RbKTl2Cu4Te4 in C2/m; r2SCAN; hole mass (harmonic mean over directions) 0.356 m_e; shear modulus (Hill average) 18.73 GPa; Young's modulus (Hill average) 47.67 GPa; Poisson's ratio (Hill average) 0.273; longitudinal speed of sound in a polycrystal 3.103 km/s
Na6OPo2 in P-3m1; r2SCAN; hole mass (harmonic mean over directions) 0.930 m_e